DFT results

compound, space group, system, theory, magnetic moment [μB/atom], measured
Fe9Mo3Co2, Amm2, -, DFT (PBEsol), 1.44, -
Mn8P2Sb5As, "Cm, monoclinic", -, mBEEF, 1.20, -
Pd5Ni, "C2/m, monoclinic", cell parameters taken from PtPd5, DFT (PBEsol), 0.46, -
C20H12N4NiS8, P-1, at 3 GPa, HISS, 0.04, -
tetragonal rutile VO2, -, -, DFT (r2SCAN), 0.33, -
AlMn2B2 MAB phase, -, parallel spin alignment, hybrid DFT (HSE06), 0.20, -
Heusler Co2MnGa, Fm-3m, -, r²SCAN-L, 1.04, saturation moment per atom 1.02 μB
ordered VS0.5Se1.5, "Pmm2, orthorhombic", -, HSEsol, 0.33, -